{"formula": "amorphous InGaZnO₄ generated with a cooling rate of 3 K/ps", "case": "O atom (bonded to 1 In, 1 Ga and 1 Zn at 1.88 to 2.09 Å), melt-quench model no. 3, without defects", "xc": "r2SCAN", "remark": "such values missed their lab check; a learned potential made the glass", "¹⁷O quadrupole coupling constant (C_Q) [MHz]": 4.28, "asymmetry ηQ of the quadrupole coupling tensor": 0.52}